| formula | symmetry | case | method | remark | result |
|---|---|---|---|---|---|
| InGaZnO$_{4}$ in a low-density amorphous state at 5.53 g/cm³ | - | O atom (bonded to 1 In and 2 Ga; 3.48 Å from the defect) at an O vacancy (charge 0; the missing O was bonded to 1 In, 1 Ga and 1 Zn; nearest metals Ga at 1.6 Å, In at 1.8 Å, Zn at 1.9 Å, Zn at 3.1 Å and Zn at 3.1 Å) | HSE06 on r2SCAN geometries | such values missed their lab check; a learned potential made the glass; includes a lasting rearrangement of the glass | ¹⁷O quadrupolar coupling constant C_Q 5.11 MHz |
| Pb2ZrTiO6 | R3m | interstitial F, with the pure elements as reservoirs | HSE06 hybrid DFT | a lower state may be missing; the guest may have taken a host atom's site; not checked against measurements | defect formation energy of the +1 charge state for E$_{F}$ at the valence band edge -2.08 eV |